Calculated properties

Formula  Symmetry  Theory  Mean Bader atomic volume of tungsten [Å^3]  Mean Bader atomic volume of nitrogen [Å^3]  Mean Bader atomic volume of iodine [Å^3]
W2NI8  P-1  r2SCAN+U+rVV10  15.1  14.7  41.6